## Al2GaN3 in Cmc21
DD-RSH-CAM with spin-orbit coupling results
computed smallest vertical gap relative to the band gap Eg, both from DD-RSH-CAM: 0.00 eV

## cesium hexaiodostannate double perovskite
hybrid DFT (HSE06) results
computed energy band gap: 0.77 eV

## Ga2Mo2NbB4 (0 1 0) in Immm
DFT (r2SCAN) results
electron work function: 3.97 eV

## Hf2BN (0001) in R-3m
DFT (r2SCAN) results
E_surf: 2.64 J m-2

## Sn2HgEuP2 in P-3m1
r2SCAN+rVV10 results
remark: the magnetic order is undecided
largest local moment: 6.77 Bohr magnetons
saturation magnetic polarisation Js: 0.53 T
magnitude of the spin polarisation P at the Fermi energy: 21 %
energy gain of the FM state over the most stable alternative spin configuration: 0.0 meV per magnetic atom

## Al2ZnZr in P4/mmm
DFT (r2SCAN) results
shear modulus: 85.7 GPa
tensile modulus: 205 GPa

## Al3BC in Pnma, H_i defect
r2SCAN, against HSE06's band edges results
EC − ED: 0.33 eV
EA − EV: 0.68 eV
depth of the defect's deepest level from the nearer band edge: 0.33 eV
H⁺ interstitial formation energy at the valence band edge: 1.19 eV

## NiGe64 in R-3m
DFT (r2SCAN) results
bulk modulus B: 71 GPa

## Sc2SbS in Pnma
DFT (r2SCAN) results
shear modulus: 52 GPa
tensile modulus: 130 GPa

## Zn3Ca3Sb4 in I-43d
DFT (r2SCAN) results
D_calc: 5.42 g/cm^3
decomposition energy (negative if stable): 64 meV atom⁻¹
cohesion energy: 2.78 eV per atom

## NiCoO2 in R-3m
DFT (r2SCAN) results
net spin moment: 0.25 μB/atom

## WTaZr2C3N in P3m1
DFT (r2SCAN) results
D_calc: 10.78 g/cm^3
cohesion energy: 7.76 eV per atom
total density of states (TDOS) at EF: 0.03 per eV per atom

## ZnMn2C (10-11) in P63/mmc
DFT (r2SCAN) results
E_surf: 1.66 J m-2

## Yb2ScTaO6 in P-1
DD-RSH-CAM with spin-orbit coupling results
computed smallest vertical gap relative to the band gap Eg, both from DD-RSH-CAM: 0.02 eV

## ZnMg2 in Fddd
DFT (r2SCAN) results
D_calc: 3.24 g/cm^3
decomposition energy (negative if stable): 6 meV atom⁻¹
cohesion energy: 1.71 eV per atom
total density of states (TDOS) at EF: 0.40 per eV per atom

## ZrTa2Al2C2 in R-3m
DFT (r2SCAN) results
formation enthalpy: -0.58 eV per atom

## Th5N6F2 in R-3m
DFT (r2SCAN) results
net spin moment: 0.00 μB/atom

## Sn7Ti8InF48 in Cmmm
hybrid DFT (HSE06) results
computed minimum vertical gap between the valence and conduction bands: 1.97 eV
computed band gap with SOC: 1.96 eV

## HfBaGe3O9 in P-6c2
DFT (r2SCAN) results
net spin moment: 0.00 μB/atom

## Dy2O3 in R-3m
DFT-PBEsol results
remark: 4f moments left out
net spin moment: 0.00 μB/atom

## silver aluminium sulfide in Pna21
r2SCAN+rVV10 results
net spin moment: 0.00 μB/atom

## KLa3S2F6 in P4mm
DFT (r2SCAN) results
cell volume per atom: 18.3 Å³ per atom

## Tc27Ti26La in Pm-3m
DFT (r2SCAN) results
shear modulus: 75 GPa
tensile modulus: 201 GPa

## V5B6 in Pmma, (018) surface
DFT (r2SCAN) results
E_surf: 3.60 J m-2

## hexagonal Laves phase Os2Pr (0001)
r2SCAN+rVV10 results
E_surf: 1.94 J m-2

## CuMgHgInS4 in I-4
hybrid DFT (HSE06) results
computed minimum vertical gap between the valence and conduction bands: 1.61 eV
computed band gap with SOC: 1.60 eV
D_calc: 4.83 g/cm^3
decomposition energy (negative if stable): 11 meV atom⁻¹

## Sn4Ba9O17 in I-4
hybrid DFT (HSE06) results
computed energy band gap: 3.93 eV

## AlBe2Ir3 (11-20) in P-3m1
DFT (r2SCAN) results
electron work function: 5.06 eV

## Bi2TeF4 in Cm
r2SCAN+D4 results
net spin moment: 0.00 μB/atom

## TaTi4N4 in I4/m, face: (0 0 1)
DFT (r2SCAN) results
weighted surface energy γ̄ (Wulff shape): 1.74 J m-2
surface area fraction of the dominant form on the equilibrium crystal shape: 65 %
flatness of the Wulff construction: 1.08
crystal elongation from the Wulff construction: 1
sphericity Ψ of the equilibrium particle shape: 0.81
5 nm particle formation energy: -1.525 eV per atom

## GeAs4S8 in F-43m
r2SCAN+rVV10 results
cell volume per atom: 22.3 Å³ per atom

## Eu2B2O5 in P-1
a learned potential, on slabs that it relaxed and DFT didn't results
area-weighted surface energy of the Wulff shape (MLIP-relaxed slabs, no DFT relaxation): 0.68 J m-2
surface area share of the dominant form in the equilibrium morphology (slabs relaxed by ML potential, not DFT): 37 %
flatness of the equilibrium crystal shape from slabs relaxed with a machine-learning potential rather than DFT: 1.45
elongation of the Wulff construction from slabs optimized with a machine learning interatomic potential but not with DFT: 1.13
Wulff particle sphericity Ψ (surface slabs relaxed by a machine-learning force field, not DFT): 0.84